First-principles data

amorphous-phase Ga2O3, O atom (bonded to 3 Ga; 3.05 Å from the defect) at an O vacancy holding one H (charge -1; as H on metal; the missing O was bonded to 3 Ga; nearest metals Ga at 1.7 Å, Ga at 1.7 Å, Ga at 2.0 Å, Ga at 3.3 Å and Ga at 3.3 Å) | HSE06 on r²SCAN geometries (remark: such values missed their lab check; a learned potential made the glass; metals trap two of the electrons) | ¹⁷O QCC (C_Q) 6.48 MHz
GaP, Cd–Mg complex (Cd_Ga–Mg_Ga), charge -1, spin 1/2, about Cs symmetry, nucleus: P with 4 Ga at 2.35 to 2.37 Å, 3.75 Å from the atom with the most spin, mean of 2 alike | DD-PBE0 on HSE06 geometries | spin-up minus spin-down electron count in the atom's Voronoi cell 0.020 electrons